Computed values

Compound, Symmetry, Functional, Remark, Total magnetic moment per atom [μB/atom]
orthorhombic ScFeGe, No. 58, r2SCAN, -, 0.00
MnCo2B, Cm, r2SCAN, -, 0.00
cubic LiLuPtSn, No. 216, r2SCAN+rVV10, -, 0.00
monoclinic LaYSiS5, No. 15, r2SCAN+rVV10, -, 0.00
Sr6(O2)7, C2/m, r2SCAN, the magnetic order is undecided, 0.05
K5Fe7O13, F23, r2SCAN+U, -, 0.20
orthorhombic HfNb2O5, No. 71, r2SCAN, -, 0.00
tetragonal LaCoGa6, No. 123, r2SCAN, -, 0.00
LiHoCdP2, P3m1, r2SCAN, 4f moments left out, 0.00
triclinic LaWO5, No. 2, r2SCAN+rVV10, the magnetic order is undecided, 0.07
cubic FeIr3, No. 221, r2SCAN, -, 0.00
AlGe2N3, Pnma, r2SCAN, -, 0.00